First-principles data

antiperovskite Co3InN | r2SCAN meta-GGA | shear modulus 106 GPa | Young's modulus 272 GPa | Poisson ratio 0.29 | density 9.10 g/cm³ | hydrostatic bulk modulus 215 GPa | universal anisotropy index 0.02